PBEsol gives ZrMnGe in I4/mmm an electronic DOS in a window of about ±0.2 eV centered on the Fermi energy of 0.724 states/eV per atom, a spin polarisation near the Fermi level of 27.51 %, a Hill shear modulus of 86.76 GPa, a modulus of elasticity (Hill average) of 219.5 GPa, an elastic stiffness c11 of 235.4 GPa and an elastic stiffness c12 of 130.6 GPa.
r2SCAN+SOC gives HfTi3C2N2 in R3m an electronic DOS in a window of about ±0.2 eV centered on the Fermi energy of 0.318 states/eV per atom.
PBEsol predicts that RuRh2Co in R-3m has an electronic DOS in a window of about ±0.2 eV centered on the Fermi energy of 1.198 states/eV per atom, a Fermi velocity averaged over the Fermi surface of 4.346 10⁵ m/s, a spin polarisation near the Fermi level of -12.87 %, a Hill shear modulus of 168.2 GPa, a modulus of elasticity (Hill average) of 421.1 GPa and an elastic stiffness c11 of 552.2 GPa.
HSE06 predicts that the (11-20) surface of Zr4GeC2As in P-6m2, #187 (slab thickness = 6.7 Å) has an electronic DOS in a window of about ±0.2 eV centered on the Fermi energy of 0.443 states/eV per atom.
r2SCAN+SOC predicts that AgAu3 in I4/mmm, #139 has an electronic DOS in a window of about ±0.2 eV centered on the Fermi energy of 0.269 states/eV per atom and a Fermi velocity averaged over the Fermi surface of 12.18 10⁵ m/s.
r2SCAN+SOC predicts that the (010) surface of CuPtLa2Mg4 in Amm2, #38 (slab thickness = 10.8 Å) has an electronic DOS in a window of about ±0.2 eV centered on the Fermi energy of 0.645 states/eV per atom.
HSE06 gives the (110) surface of RhZrMg2 in P4mm, #99 (slab thickness = 4.6 Å) an electronic DOS in a window of about ±0.2 eV centered on the Fermi energy of 0.531 states/eV per atom.
vdW-DF2 gives a (101)-oriented film of Sr6Sb3O2 (thickness t ≈ 15 Å (ordered-cell indices)) an electronic DOS in a window of about ±0.2 eV centered on the Fermi energy of 0.569 states/eV per atom.
SOGGA predicts that Al6AgNiPt2 in P3m1, #156 has an electronic DOS in a window of about ±0.2 eV centered on the Fermi energy of 0.200 states/eV per atom.
LDA gives the (001) surface of GaPdBa in P213, #198 (slab thickness = 10.2 Å) an electronic DOS in a window of about ±0.2 eV centered on the Fermi energy of 0.561 states/eV per atom.
HSE12s gives CuRh4 in R-3m, #166 an electronic DOS in a window of about ±0.2 eV centered on the Fermi energy of 0.726 states/eV per atom.
r²SCAN gives the (10-10) surface of Al3MnSc3Si2 in P-62m, #189 (slab thickness = 5.7 Å) (remark: not the ground state) an electronic DOS in a window of about ±0.2 eV centered on the Fermi energy of 0.470 states/eV per atom, a spin polarisation near the Fermi level of -30.60 % and a max. atomic spin moment m_s of 3.203 Bohr magnetons.
LDA predicts that ZrAu2 in I4/mmm has an electronic DOS in a window of about ±0.2 eV centered on the Fermi energy of 0.582 states/eV per atom and a Fermi velocity averaged over the Fermi surface of 2.430 10⁵ m/s.
r2SCAN+SOC predicts that the (10-10) surface of Rh2La in P63/mmc, #194 (slab thickness = 9.3 Å) has an electronic DOS in a window of about ±0.2 eV centered on the Fermi energy of 0.872 states/eV per atom.
BEEF-vdW predicts that the (110) surface of Co4Mn in I4/m, #87 (slab thickness = 7.7 Å) has an electronic DOS in a window of about ±0.2 eV centered on the Fermi energy of 1.206 states/eV per atom, a spin polarisation near the Fermi level of -67.93 % and a max. atomic spin moment m_s of 3.245 Bohr magnetons.
r2SCAN+D3(BJ) predicts that InMgSrBa in F-43m, #216 has an electronic DOS in a window of about ±0.2 eV centered on the Fermi energy of 0.773 states/eV per atom and a Fermi velocity averaged over the Fermi surface of 4.046 10⁵ m/s.